Computed values

1. magnesium oxide MgO, F_O-Ti_Mg, charge +1, spin 1, about C4v symmetry, nucleus: Ti with 5 O at 2.13 to 2.16 Å and 1 F at 2.24 Å, part of the defect and with the most spin: HSE06 (remark: transition-metal guests' couplings missed their lab check; much of the isotropic part may be the PAW potential's error; the orbital term is left out, and may be large) principal value of A(⁴⁷Ti) with the smallest magnitude 25.8 MHz, ⁴⁷Ti hyperfine matrix eigenvalue with the second-largest absolute value 48.4 MHz, ⁴⁷Ti principal hyperfine coupling constant (largest in magnitude) 48.4 MHz, core-polarization contribution to the ⁴⁷Ti isotropic hyperfine coupling 50.9 MHz
2. tetragonal O3SrTi, Os_Ti defect, charge +3, spin 1/2, about C1 symmetry, nucleus: Ti with 6 O at 1.86 to 2.11 Å, 4.0 Å from the atom with the most spin, mean of 2 alike: HSE06 (remark: hardly checked against measurements for such a metal; some of the distortion may be the host's own) principal value of A(⁴⁷Ti) with the smallest magnitude 0.53 MHz, ⁴⁷Ti hyperfine matrix eigenvalue with the second-largest absolute value 0.59 MHz, ⁴⁷Ti principal hyperfine coupling constant (largest in magnitude) 0.61 MHz, core-polarization contribution to the ⁴⁷Ti isotropic hyperfine coupling -0.02 MHz